Computed values

[rev-vdW-DF2] adsorbed CCC on Ru(10-11): d(C_ads–Ru_surf), shortest = 2.10 Å, intramolecular C–C bond length of the adsorbed species = 1.41 Å